DFT results

Within HSE06 hybrid DFT, nitrogen substituting for oxygen (NO) in rutile tin dioxide (No. 136) (charge 0, spin 1/2, about C2v symmetry, nucleus: Sn with 5 O at 2.05 to 2.08 Å and 1 N at 2.11 Å, 2.11 Å from the atom with the most spin, mean of 2 alike) (remark: the isotropic part lacks core polarization) is found to have a smallest-magnitude ¹¹⁹Sn A-tensor principal component of 339 MHz, an A(¹¹⁹Sn) principal value (middle in magnitude) of 340 MHz and a principal ¹¹⁹Sn hyperfine coupling constant of largest magnitude of 370 MHz.